DFT results

When Ta(CH3CH(CH2)CH3)I4 adsorbed on Al-terminated Al3Ta(110) is calculated with rev-vdW-DF2 (remark: some starts fell apart, so it may be short-lived), the d_max(C-C) within the adsorbate is 1.56 angstrom and the r_max(Ta–I), adsorbate-internal bonds is 3.21 angstrom.
When BH2N(C(CH3)(NCH(CH3)2))(CH(CH3)2) bound to the (111) facet of Cu is calculated with rev-vdW-DF2, the d_max(C-C) within the adsorbate is 1.53 angstrom.
When BHOC(CH3)(CHC(CH3)(O)) adsorbed on the Ir(111) surface is calculated with rev-vdW-DF2 (remark: some starts fell apart, so it may be short-lived), the d_max(C-C) within the adsorbate is 1.55 angstrom.
We ran rev-vdW-DF2 on cyclo[CH(SiH2)CHCHCHCH] adsorbed on Co/Si-terminated CoSi2(110) and found that its d_max(C-C) within the adsorbate is 1.56 angstrom.
We ran rev-vdW-DF2 on SiH3OCH(CH2N(CH3)2)(CH3) on Ni(111) and found that its d_max(C-C) within the adsorbate is 1.53 angstrom, its r_max(C–N), adsorbate-internal bonds is 1.45 angstrom, its intramolecular C–H bond length of the adsorbed species is 1.14 angstrom, its intramolecular C–O bond length of the adsorbed species is 1.43 angstrom, its intramolecular O–Si bond length of the adsorbed species is 1.66 angstrom and its r_max(Si–H), adsorbate-internal bonds is 1.50 angstrom.
We ran rev-vdW-DF2 on Ti(cyclo[CCHCHCHCH])(N(CH3)2)3 adsorbed on Al-terminated Al3Ti(110) and found that its d_max(C-C) within the adsorbate is 1.48 angstrom.
We ran rev-vdW-DF2 on Mo((CH3)3CN)2(N(CH3)2)2 adsorbed on Mo(110) precovered with 9.1 NH per nm² (slab cell with a surface area of 1.75 nm²) (remark: it may split as it lands) and found that its d_max(C-C) within the adsorbate is 1.54 angstrom, its r_max(Mo–N), adsorbate-internal bonds is 1.97 angstrom and its r_max(C–N), adsorbate-internal bonds is 1.46 angstrom.
When cyclo[CH2CH2CH2CH2CHCH] adsorbed on Si-terminated Mo3Si(110) is calculated with rev-vdW-DF2, the d_max(C-C) within the adsorbate is 1.53 angstrom.
When Sc(cyclo[C(CH2)CHCHCHCH]) adsorbed on Al/Sc-terminated Al3Sc(111) is calculated with rev-vdW-DF2, the d_max(C-C) within the adsorbate is 1.49 angstrom.
When SiH2OC(CH3)(CHC(CH3)(O)) adsorbed on Ni/Si-terminated NiSi(010) (axes b < a < c) is calculated with rev-vdW-DF2 (remark: some starts fell apart, so it may be short-lived), the d_max(C-C) within the adsorbate is 1.53 angstrom, the r_max(C–O), adsorbate-internal bonds is 1.55 angstrom, the intramolecular O–Si bond length of the adsorbed species is 1.88 angstrom and the r_max(Si–H), adsorbate-internal bonds is 1.72 angstrom.